Computed values

HSE06 gives Al7 P1 Sb6 (I-4m2, no. 119) a computed smallest direct gap of 1.453 eV, a shear modulus (Hill average) of 34.52 GPa, a Young's modulus (Hill average) of 86.85 GPa, an elastic constant C11 of 112.1 GPa, an elastic constant C12 of 24.52 GPa and an elastic constant C13 of 43.51 GPa.
QSGW predicts that Ba1 Bi1 Li1 (P6_3/mmc, no. 194) (+3.6% shear strain between [0001] and [1-100]) has a computed band gap of 1.11 eV.
LDA gives C4H8N3O4P (P1, no. 1) (at 4.5 GPa) (remark: doubtful) a hole mass (harmonic mean over directions) of 3.199 m_e.
GGA-PBEsol predicts that LiGeBiS3 (P3m1) has a volume of 20.4 Å³/atom.
PBEsol+D3 predicts that C4H15B11Br6Si (P-1) has a computed band gap of 3.75 eV.
PET-OMat-S (machine-learned potential) gives Ba1 Ca2 F1 Ga1 O4 (I4/mcm, no. 140) a volume of 14.2 Å³/atom.
HSE06 predicts that Nb1 O16 Ta3 Y4 (C2, no. 5) (on the lattice of Sc4Ta3NbO16) has a computed band gap of 4.91 eV.
PET-OMAD-S (machine-learned potential) gives Al2In2NPAs2 (Pmm2) a volume of 20.9 Å³/atom.
r²SCAN predicts that C1 N1 V1 W1 (P3m1, no. 156) (-1.6% uniaxial strain along [1-100]) has a mean transverse strain of 0.409 %.
GGA-PBEsol gives Al3 Co4 Nb1 (P4/mmm, no. 123) a formation energy of -0.52 eV/atom.
MS-B86bl gives ZrAgGe2 (P4/nmm) (on the lattice of ZrCuGe2) (remark: doubtful) a density of states within about 0.2 eV of the Fermi level of 0.401 states/eV per atom.
HSE06 predicts that Br2 I1 Pb1 Tl1 (Cmc2_1, no. 36) has a density of 6.041 g/cm³, a mean distance to the nearest neighbour of 3.118 Å, a lattice constant a of 4.544 Å, a lattice constant b of 15.09 Å, a lattice constant c of 11.20 Å and a mean distance from the Tl site to its 8 nearest neighbours of 3.593 Å.
DSH gives Ge2 In2 O7 (C2/m, no. 12) (at 9 GPa) a computed band gap of 5.55 eV. Measurements on Ge2 In2 O7 (C2/m) at ambient pressure find a band gap of 4.43 eV.
SCAN predicts that Bi2 Se3 (R-3m, no. 166) (remark: doubtful: it includes the strain energy of another functional's geometry) has a formation energy of 0.12 eV/atom. When it is measured, the formation enthalpy is -145.5 kJ/mol (298.15 K, selected average of experimental determinations).
BEEF-vdW gives Ag2 Al5 Ti1 (I4/mmm, no. 139) a volume of 16.5 Å³/atom.
r²SCAN gives Al1 Ta2 V3 (P4/mmm, no. 123) (on the lattice of V3W2Al) a density of states within about 0.2 eV of the Fermi level of 0.907 states/eV per atom, a shear modulus (Hill average) of 66.43 GPa, a Young's modulus (Hill average) of 180.9 GPa, an elastic constant C11 of 304.0 GPa, an elastic constant C12 of 204.8 GPa and an elastic constant C13 of 155.9 GPa.
HSE03 gives C10H8I2N2Pt (C2/c, no. 15) (at 2 GPa) a computed band gap of 2.14 eV.
PET-OMat-S (machine-learned potential) gives C1 Ru1 Y2 Zn1 (P4/mmm, no. 123) a volume of 19.1 Å³/atom.
r²SCAN gives Co1 Mo7 (R-3m, no. 166) (remark: not the ground state) a density of states within about 0.2 eV of the Fermi level of 0.683 states/eV per atom, a spin polarisation near the Fermi level of 25.39 %, a shear modulus (Hill average) of 110.1 GPa, a Young's modulus (Hill average) of 288.7 GPa, an elastic constant C11 of 402.7 GPa and an elastic constant C12 of 183.3 GPa.
HSE06 predicts that K1 Na1 Rb1 Sb1 (P-6m2, no. 187) has a computed band gap of 0.85 eV.
r²SCAN predicts that Au1 S2 Sr1 (R-3m, no. 166) (remark: doubtful: the cell's symmetry or starting geometry may have kept it from a lower structure) has a density of 4.375 g/cm³.
r²SCAN gives 4H-ZnS (P6_3mc, no. 186) (-0.5% biaxial strain in the (11-20) plane) an onset of strong absorption (10 per μm) of 4.209 eV, a reflectance at 589 nm of 18.12 %, a refractive index at 589 nm of 2.483, an extinction coefficient at 589 nm of 0.000, a refractive index at 193 nm of 2.982 and an extinction coefficient at 193 nm of 1.929. As measured, unstrained ZnS (phase not stated) has a refractive index of 2.35 (at 589 nm, 293 K).
HSE06 gives Nb4 V9 (R-3m, no. 166) a density of states within about 0.4 eV of the Fermi level of 0.805 states/eV per atom.
PET-OMat-S (machine-learned potential) predicts that Ge4 Hf3 Sb4 Sc1 (Amm2, no. 38) has a volume of 21.2 Å³/atom.
HSEsol predicts that Ni12 Si7 Zr2 (P-3, no. 147) (-3.6% biaxial strain in the (11-20) plane, other dimensions held) has a density of states within about 0.4 eV of the Fermi level of 0.332 states/eV per atom.
r²SCAN gives La2 Ni1 O6 V1 (R-3, no. 148) (remark: not the ground state) a largest spin moment on one atom of 1.620 μB.
r²SCAN gives Ba2CdB2O6 (R-3m) a density of 5.591 g/cm³, a mean distance to the nearest neighbour of 1.724 Å, a lattice constant a of 5.472 Å, a lattice constant c of 17.34 Å and a mean distance from the Cd site to its 6 nearest neighbours of 2.296 Å.
MACE-MPA-0 (machine-learned potential) predicts that Au2 Pb5 (R-3m, no. 166) has a bulk modulus of 42 GPa.
PET-OMat-S (machine-learned potential) gives As1 Sb1 Te3 (P2_1/m, no. 11) a bulk modulus of 20 GPa.
HSE06 gives Rb4AuI2Cl (Imma) a volume of 46.4 Å³/atom.
LDA predicts that Cu1 Hf1 Ru2 (P4/mmm, no. 123) (at 4 GPa) has a volume of 13.8 Å³/atom.
r2SCAN-L predicts that Au5 Pd2 W1 (Fmmm, no. 69) has a computed band gap of 0.00 eV.